Simulation summary

As vacancy near the HfO2/Ga-terminated GaAs(001) interface, 1.8 Å into the GaAs from interface 1, the upper cation-terminated (001) face of GaAs against HfO2, at a site bonded to 4 Ga, Fermi level at the VBM of GaAs, against grey As / HSE06 (remark: one site in one model; includes a wider rearrangement of the stack; not converged with the cell's size; not checked against measurements) / defect formation energy in charge state -2 5.53 eV
CH2NCH adsorbed on the Al-terminated Ni2Al3(10-11) surface / RPBE//rev-vdW-DF2 (remark: the same calculation in rev-vdW-DF2 missed its lab check) / formation energy (gas-phase references: CH4, NH3, H2) 2.67 eV
cyclo[CH(CH3)CH2N(CH3)2SiO]* on Ni(111) / r2SCAN+rVV10//rev-vdW-DF2 (remark: the same calculation in rev-vdW-DF2 missed its lab check) / ΔE_form against gas-phase CH4, NH3, SiH4, H2O and H2 2.20 eV
CCCHCHCC adsorbed on Rh(100) / RPBE//rev-vdW-DF2 (remark: the same calculation in rev-vdW-DF2 missed its lab check) / formation energy ΔE_f with respect to gaseous CH4 and H2 8.09 eV